DFT results

formula	case	functional	remark	result
WHCp adsorbed on W(110)	-	rev-vdW-DF2	-	net Bader charge on the adsorbate -0.23 e; work function change on adsorption (one adsorbate per 1.14 nm²) -0.78 eV; highest harmonic wavenumber of the adsorbate 3156 cm-1
wurtzite Al0.75Sc0.25N containing 16.7 at.% yttrium relative to total cations	(0001) film at +1% biaxial strain, one quasi-random Al28Sc12Y8N48 cell	DFT-PBEsol	the same calculation in r2SCAN+rVV10 missed its lab check	optical permittivity perpendicular to c 5.74; optical permittivity along c 6.02
hexagonal GaN	O_i center, net spin 1 μB at charge -1 and 0 μB at charge -2, in a metastable form at charge -2	HISS + one-dimensional multiphonon theory with HSE06 coupling	one charge is never the lowest (negative U); other routes probably dominate; depends on where the coupling is taken; such values missed their lab check badly, and real capture can be far faster	direct multiphonon capture cross-section at 300 K (hole capture at charge -2) 3.2e-21 cm²
Ru lattice-matched in-plane to an Pd(110) substrate	-	r2SCAN+rVV10	this method missed its lab check on wetting; the program warned about an electronic state; the slab's magnetism may be an artefact	energy per atom to add monolayer 1 from the unstrained bulk metal (negative if it wets) 1.07 eV; energy per atom to add monolayer 2 from the unstrained bulk metal 0.24 eV; energy per atom to add monolayer 3 from the unstrained bulk metal 0.16 eV; change in surface energy from the first monolayer, against the bulk metal 1.60 J/m²; binding energy per atom of the first monolayer against free atoms (positive if bound) 5.60 eV
wurtzite GaN with Mg on 16.7% of the cation sites and Hf on 16.7% of the cation sites	(0001) film at +2% biaxial strain, one quasi-random Ga32Mg8Hf8N48 cell	DFT-PBEsol	the same calculation in r2SCAN+rVV10 missed its lab check	optical permittivity perpendicular to c 6.19; optical permittivity along c 6.41
4H-SiC	H_i center, in its lowest form at each charge	DFT (r2SCAN)	not checked against measurements	lowest principal value of the elastic dipole (positive if it expands the crystal) (charge +1, Fermi level at the valence band top) -0.1 eV; middle principal value of the elastic dipole (positive if it expands the crystal) (charge +1, Fermi level at the valence band top) 1.9 eV; highest principal value of the elastic dipole (positive if it expands the crystal) (charge +1, Fermi level at the valence band top) 7.2 eV
low-density a-InGaZnO4 model with ρ = 5.53 g·cm⁻³	Zn atom (bonded to 5 O at 1.99 to 2.32 Å), defect-free, quenched sample 1	HSE06 on r2SCAN geometries	such values missed their lab check; a learned potential made the glass	quadrupole coupling C_Q of ⁶⁷Zn 28.2 MHz
amorphous GaF3	reaction Ga* + F* + HCl(g) → GaCl* + HF(g) at a top Ga atom (originally bonded to 5 F), 1.39 nm² cell	ωB97M-V//r2SCAN+rVV10	not checked against measurements; one site of one small amorphous model	reaction energy of the ligand's uptake -0.40 eV
a-HfSiO4	one Ar atom, at one cell's lowest site, centred 3.32 Å from the nearest atom of the undisturbed glass, closest contact Ar to O 3.37 Å	rev-vdW-DF2 on r2SCAN+rVV10 geometries	not checked against measurements; a learned potential made the glass	solution energy (from the free gas, negative if bound) -0.27 eV
cubic GaAs	Va_As-H_i, charge +1, spin 1/2, about Cs symmetry, nucleus: Ga with 4 As at 2.45 to 2.47 Å, 4.09 Å from the atom with the most spin, mean of 2 alike	PBEsol on HSE06 geometries	this charge is never the stable one	net spin on the atom (in its Voronoi cell) 0.018 electrons
antiparallel bilayer of GaSe-type AlS on H-MoTe2 in AbA BaaB stacking	sites lettered from the bottom, anions in capitals, strained to a common lattice	optB86b-vdW	not checked against measurements	valence band maximum relative to the vacuum above -5.039 eV; conduction band minimum relative to the vacuum above -4.284 eV
Cl substituting for Ti at the (101) twin boundary in C54 TiSi2	one solute atom per 0.80 nm², with a the shortest axis and c the longest	DFT-PBEsol	not checked against measurements; a lower, rearranged form isn't counted	Rice-Wang change in the work of separation per solute atom (negative if embrittling) (solute at its most stable site on either fracture surface) -4.85 eV
reaction Ru(C2H5)Cp(CO)2* + H* → Ru(C2H5)(CO)2* + CpH* on Ru(0001)	-	optB88-vdW//rev-vdW-DF2	the same calculation in rev-vdW-DF2 missed its lab check; only an estimate, as no saddle converged	activation barrier from the separately adsorbed reactants 1.14 eV
gas-phase reaction AsI3 + NH3 → AsI2(NH2) + HI	-	ωB97M(2)//PBE0-D3(BJ)	not checked against measurements	reaction enthalpy at 298 K 60.5 kJ/mol
Si(100)-p(2×2) (clean, buckled dimers)	F atom (bonded to Si of the surface; one of 2 alike) of reacted F2 (split into 2 × F (on Si)), coverage 0.85 per nm²	PBEsol ΔSCF on r2SCAN+rVV10 geometries	not checked against measurements; other products may be lower	core-level F 1s binding-energy shift (relative to F bonded to F in gaseous F2) -6.49 eV
complex formation step NH3 + [Ru(H2O)6]³⁺ ⇌ [Ru(NH3)(H2O)5]³⁺ + H2O in aqueous medium	-	ωB97M-V/C-PCM//B3LYP-D4 with no outer waters	the same calculation in ωB97M-V/SMD missed its lab check	log10 of the binding constant at 25 °C 14.5